First-principles data

crystal & space group & case & method & remark & result \\
\hline
BaAl$_{4}$O$_{7}$ & Pmn2$_{1}$, no. 31 & $\mathrm{Si_{Al}}$, on the 4b lattice site at 0.12, 0.68, 0.48 & DD-RSH-CAM & - & (+1/−1) level relative to the valence band maximum 7.48 eV; (+1/−1) level's depth below the conduction band minimum 0.90 eV \\
CuGaTeSe & Cc, no. 9 & $\mathrm{V_{Cu}}$ & DD-RSH-CAM & - & (0/−1) level relative to the valence band maximum 0.04 eV; (0/−1) level's depth below the conduction band minimum 1.72 eV \\
SrGaTaO5 & C2/c & Pm on Sr's site & r2SCAN with HSE06 band edges & further charges may be stable; 4f levels left out & (+1/0) level relative to the valence band maximum 4.79 eV; (+1/0) level's depth below the conduction band minimum 0.43 eV \\
RbSbS$_{2}$ & P$\bar{1}$, no. 2 & $\mathrm{H_{i}}$ & DD-RSH-CAM & - & (+1/−1) level relative to the valence band maximum 2.06 eV; (+1/−1) level's depth below the conduction band minimum 1.20 eV \\
BaPdTeO$_{6}$ & P312, no. 149 & $\mathrm{V_{Pd}}$ & r2SCAN with HSE06 band edges & further charges may be stable & (−3/−4) level relative to the valence band maximum 2.85 eV; (−3/−4) level's depth below the conduction band minimum 0.46 eV \\
Fr3Lu(PO4)2 & P-3m1 & N on O's site, site 6i at 0.19 0.81 0.64 & HSE06 & - & (+1/0) level relative to the valence band maximum 1.42 eV; (+1/0) level's depth below the conduction band minimum 4.66 eV; (0/−1) level relative to the valence band maximum 2.72 eV; (0/−1) level's depth below the conduction band minimum 3.36 eV \\
alpha-aluminum(III) oxide & - & nearest-neighbor $\mathrm{V_{O}}$–$\mathrm{Mg_{Al}}$ pair & PBE0 & - & (+1/0) level relative to the valence band maximum 4.30 eV; (0/−1) level relative to the valence band maximum 5.03 eV \\
hexagonal lanthanum sesquioxide & P$\bar{3}$m1, no. 164 & nearest-neighbor $\mathrm{V_{La}}$–$\mathrm{Zr_{La}}$ pair & r2SCAN & the host may rearrange around Zr_La–v_La(+1); the host may rearrange around Zr_La–v_La(0) & (+1/0) level relative to the valence band maximum 0.11 eV \\